Simulation summary

With r²SCAN, we obtain for KAu<sub>3</sub>Sn<sub>3</sub> (012) [No. 59] a work function φ of 4.00 eV.
Calculations on MgZr3N4 [I4/mmm] with r2SCAN+rVV10 yield a mass per unit volume of 6.33 g/cm3, an E<sub>compound</sub> − E<sub>competing</sub> phases of 14 meV atom⁻¹, a cohesive energy per atom of 6.74 eV per atom and a density of states at the Fermi energy of 0.22 per eV per atom.
Calculations on LaNi [No. 63] with r²SCAN yield a shear elastic modulus of 13 GPa and an E of 36 GPa.
Calculations on hcp Hf [P63/mmc] with r²SCAN yield an average energy of a set of vacancies of 2.57 eV.
With BEEF-vdW, on RPBE's structures, we obtain for the (01-11) surface of SrGe2 [P-3m1] a ΔE<sub>ads</sub> of O* (DFT, BEEF-vdW) of -1.21 eV, a BEEF-vdW-computed energy of adsorption for OOH of 2.02 eV and a difference in adsorption energies (O minus OOH) at the BEEF-vdW level of -3.23 eV.
With r2SCAN+rVV10, we obtain for LiTi<sub>3</sub>S<sub>6</sub> (0001) [No. 164] a surface energy per unit area of 0.19 J m⁻².
Calculations on Ag<sub>8</sub>Hg<sub>16</sub>PdIn<sub>7</sub>Se<sub>32</sub> [No. 1] with r2SCAN+rVV10 yield a shear elastic modulus of 12 GPa and an E of 32 GPa.
Calculations on Hg2Sn2SbP3 [C2] with r2SCAN+rVV10 yield a shear elastic modulus of 27 GPa and an E of 71 GPa.
With r²SCAN, we obtain for Mg16Co15SnGe16 [I-42m] (remark: the magnetic order is undecided) a magnetic moment of 0.00 μB/atom.
With r²SCAN, we obtain for Mn2Co3Al [P-3m1] (remark: the magnetic order is undecided) a maximum local moment m<sub>max</sub> of 2.91 μB, a μ_0M_s of 1.37 T, a Fermi-level spin polarization magnitude of 86 % and an energy of the lowest non-ferromagnetic order relative to the ferromagnetic state of 1 meV per magnetic atom.
Calculations on CaZnSi<sub>2</sub>P<sub>4</sub> [No. 82] with r²SCAN yield a mass per unit volume of 2.81 g/cm3, an E<sub>compound</sub> − E<sub>competing</sub> phases of 154 meV atom⁻¹ and a cohesive energy per atom of 3.77 eV per atom.
With r2SCAN+rVV10, we obtain for Sr<sub>5</sub>Cr<sub>5</sub>O<sub>14</sub> [No. 166] a bulk modulus B<sub>0</sub> of 136 GPa.
With r2SCAN, without spin-orbit coupling, over all directions, we obtain for Cu<sub>2</sub>CdSiSeS<sub>3</sub> [No. 8] a m<sub>e</sub>* of 0.21 m0.
Calculations on PdIn<sub>7</sub>Se<sub>20</sub> [No. 1] with HSE yield a theoretical VBM–CBM gap of 1.13 eV.
With r²SCAN, we obtain for the (221) surface of TbIrGa3 [Pm-3m] a surface energy per unit area of 1.39 J m⁻².
Calculations on the (101) surface of FeCo4Ga [C2/m] with r²SCAN yield a surface energy per unit area of 2.20 J m⁻².